Simulation summary

With vdW-DF2, we obtain for Hf(OEt)4 adsorbed on bare Cu(111) (coverage 0.67 per nm², intact) a shortest bond from adsorbate Hf to surface Cu of 3.10 Å.